{"formula": "silver germanide Ag7Ge", "sg": "#225", "xc": "r²SCAN", "first-neighbor distance r(Ag–Ag) [angstrom]": 2.90, "nearest-neighbour Ag–Ge distance [angstrom]": 2.90}
{"formula": "NiRh2Zn3 intermetallic", "sg": "#164", "xc": "r²SCAN", "nearest-neighbour Rh–Zn distance [angstrom]": 2.51, "nearest-neighbour Ni–Zn distance [angstrom]": 2.52}
{"formula": "SrAsO3", "sg": "Cm", "xc": "r²SCAN", "nearest-neighbour As–O distance [angstrom]": 1.67, "nearest-neighbour Sr–O distance [angstrom]": 2.41}
{"formula": "C17H11ClO2", "sg": "#4", "xc": "r2SCAN+rVV10", "nearest-neighbour C–H distance [angstrom]": 1.08, "nearest-neighbour C–O distance [angstrom]": 1.22, "first-neighbor distance r(C–C) [angstrom]": 1.34, "nearest-neighbour C–Cl distance [angstrom]": 1.73}
{"formula": "potassium plutonium hafnium telluride K2PuHfTe4", "sg": "#10", "xc": "r2SCAN+rVV10", "nearest-neighbour Hf–Te distance [angstrom]": 2.94, "nearest-neighbour Pu–Te distance [angstrom]": 3.13, "nearest-neighbour K–Te distance [angstrom]": 3.38}
{"formula": "Y2RhAu3Al4", "sg": "P-4m2", "xc": "r²SCAN", "nearest-neighbour Au–Al distance [angstrom]": 2.48, "nearest-neighbour Rh–Al distance [angstrom]": 2.50, "nearest-neighbour Y–Au distance [angstrom]": 3.21}
{"formula": "La3MgAl8 intermetallic", "sg": "#160", "xc": "r²SCAN", "first-neighbor distance r(Al–Al) [angstrom]": 2.82, "nearest-neighbour La–Al distance [angstrom]": 3.28, "nearest-neighbour Mg–Al distance [angstrom]": 3.30}
{"formula": "SrPrIO6", "sg": "P-31c", "xc": "r²SCAN", "nearest-neighbour I–O distance [angstrom]": 1.89, "nearest-neighbour Pr–O distance [angstrom]": 2.41, "nearest-neighbour Sr–O distance [angstrom]": 2.56}
{"formula": "NaTl3Sb2Te6", "sg": "C2/m", "xc": "r2SCAN+rVV10", "nearest-neighbour Sb–Te distance [angstrom]": 3.06, "nearest-neighbour Na–Te distance [angstrom]": 3.13, "nearest-neighbour Tl–Te distance [angstrom]": 3.21}
{"formula": "Mg3(AsO4)2 (magnesium orthoarsenate)", "sg": "#14", "xc": "r²SCAN", "nearest-neighbour As–O distance [angstrom]": 1.67, "nearest-neighbour Mg–O distance [angstrom]": 1.97}
{"formula": "potassium lithium platinum fluoride K3Li2PtF9", "sg": "#164", "xc": "r²SCAN", "nearest-neighbour Li–F distance [angstrom]": 1.83, "nearest-neighbour Pt–F distance [angstrom]": 1.94, "nearest-neighbour K–F distance [angstrom]": 2.70}
{"formula": "La3Au4Zn4", "sg": "Immm", "xc": "r²SCAN", "nearest-neighbour Au–Zn distance [angstrom]": 2.66, "nearest-neighbour La–Au distance [angstrom]": 3.13}
{"formula": "Am4Cm6O19", "sg": "#8", "xc": "r²SCAN", "nearest-neighbour Am–O distance [angstrom]": 2.21, "Cm–O nearest-neighbor distance [angstrom]": 2.26}
{"formula": "L12 Mg3In", "sg": "Pm-3m", "xc": "r²SCAN", "nearest-neighbour Mg–In distance [angstrom]": 3.16, "first-neighbor distance r(Mg–Mg) [angstrom]": 3.16}
{"formula": "C48H20Cl4", "sg": "#2", "xc": "r2SCAN+rVV10", "nearest-neighbour C–H distance [angstrom]": 1.08, "first-neighbor distance r(C–C) [angstrom]": 1.37, "nearest-neighbour C–Cl distance [angstrom]": 1.73}
{"formula": "vanadium chromium aluminum carbide VCrAlC", "sg": "#160", "xc": "r²SCAN", "nearest-neighbour Cr–C distance [angstrom]": 1.98, "nearest-neighbour V–C distance [angstrom]": 2.00, "nearest-neighbour Cr–Al distance [angstrom]": 2.71}
{"formula": "Hf11Co4Al9", "sg": "Cmmm", "xc": "r²SCAN", "nearest-neighbour Hf–Co distance [angstrom]": 2.56, "nearest-neighbour Co–Al distance [angstrom]": 2.66, "first-neighbor distance r(Al–Al) [angstrom]": 2.71, "nearest-neighbour Hf–Al distance [angstrom]": 2.86}
{"formula": "lithium calcium hafnium fluoride Li2CaHfF8", "sg": "#82", "xc": "r²SCAN", "nearest-neighbour Li–F distance [angstrom]": 1.88, "nearest-neighbour Hf–F distance [angstrom]": 2.08, "nearest-neighbour Ca–F distance [angstrom]": 2.30}
{"formula": "Ca3RhAg2 intermetallic", "sg": "#65", "xc": "r²SCAN", "nearest-neighbour Ca–Rh distance [angstrom]": 2.99, "nearest-neighbour Ca–Ag distance [angstrom]": 3.05}
{"formula": "eta6-Cu5Sn4", "sg": "#5", "xc": "r²SCAN", "first-neighbor distance r(Cu–Cu) [angstrom]": 2.51, "nearest-neighbour Cu–Sn distance [angstrom]": 2.61}
{"formula": "La8CoNiRu2 intermetallic", "sg": "#10", "xc": "r²SCAN", "nearest-neighbour La–Co distance [angstrom]": 2.73, "nearest-neighbour La–Ni distance [angstrom]": 2.81, "nearest-neighbour La–Ru distance [angstrom]": 2.81}
{"formula": "cesium strontium bromide Cs4Sr3Br10", "sg": "#139", "xc": "r2SCAN+rVV10", "nearest-neighbour Sr–Br distance [angstrom]": 2.95, "nearest-neighbour Cs–Br distance [angstrom]": 3.51}
{"formula": "CrNi3Cu intermetallic", "sg": "#15", "xc": "r²SCAN", "nearest-neighbour Ni–Cu distance [angstrom]": 2.47, "nearest-neighbour Cr–Ni distance [angstrom]": 2.48, "first-neighbor distance r(Ni–Ni) [angstrom]": 2.49}
{"formula": "potassium thallium plutonium chloride K2TlPuCl6", "sg": "#14", "xc": "r2SCAN+U", "nearest-neighbour Pu–Cl distance [angstrom]": 2.72, "nearest-neighbour Tl–Cl distance [angstrom]": 3.12, "nearest-neighbour K–Cl distance [angstrom]": 3.14}
{"formula": "yttrium vanadium boride YVB4", "sg": "#191", "xc": "r²SCAN", "first-neighbor distance r(B–B) [angstrom]": 1.78, "nearest-neighbour V–B distance [angstrom]": 2.33, "nearest-neighbour Y–B distance [angstrom]": 2.68}
{"formula": "Zr2AuGa2 intermetallic", "sg": "#127", "xc": "r²SCAN", "first-neighbor distance r(Ga–Ga) [angstrom]": 2.50, "nearest-neighbour Au–Ga distance [angstrom]": 2.58, "nearest-neighbour Zr–Ga distance [angstrom]": 2.81}
{"formula": "Hf4C2N", "sg": "#12", "xc": "r²SCAN", "nearest-neighbour Hf–C distance [angstrom]": 2.23, "nearest-neighbour Hf–N distance [angstrom]": 2.27}
{"formula": "Au11Bi3 intermetallic", "sg": "#71", "xc": "r²SCAN", "first-neighbor distance r(Au–Au) [angstrom]": 2.77, "nearest-neighbour Au–Bi distance [angstrom]": 2.99}
{"formula": "(H3O)Cl", "sg": "#160", "xc": "r2SCAN+rVV10", "nearest-neighbour O–H distance [angstrom]": 1.01, "nearest-neighbour H–Cl distance [angstrom]": 1.93}
{"formula": "bismuth magnesium hafnium oxide Bi2MgHfO6", "sg": "#146", "xc": "r²SCAN", "nearest-neighbour Hf–O distance [angstrom]": 2.02, "nearest-neighbour Mg–O distance [angstrom]": 2.06, "nearest-neighbour Bi–O distance [angstrom]": 2.25}
{"formula": "SrNiSn3 intermetallic", "sg": "#65", "xc": "r²SCAN", "nearest-neighbour Ni–Sn distance [angstrom]": 2.53, "nearest-neighbour Sr–Sn distance [angstrom]": 3.40}
{"formula": "Hf4PdAl intermetallic", "sg": "#97", "xc": "r²SCAN", "nearest-neighbour Pd–Al distance [angstrom]": 2.59, "nearest-neighbour Hf–Pd distance [angstrom]": 2.87}